First-principles data

[DFT-HSE06] Y2TaReB8 (Pmc21): calculated band gap = 0.2 eV
[DFT-r2SCAN] Mo2BaNa2O8 (No. 15): rigidity modulus = 10 GPa, elastic modulus (E) = 26 GPa